Calculated properties

the CH3CCH2/Mo(110) adsorption system was studied in optB88-vdW//rev-vdW-DF2 (remark: the same calculation in rev-vdW-DF2 missed its lab check; some starts fell apart, so it may be short-lived), where its formation energy w.r.t. CH4(g) + H2(g) equals 1.39 eV. Within PBEsol, wurtzite-type AlN with lutetium substituted on 33.3% of the cation sites ((0001) film, -2% epitaxial strain, one Al32Lu16N48 SQS supercell) (remark: not checked against measurements) is found to have an a of 3.251 angstrom and a lattice constant c of 5.217 angstrom.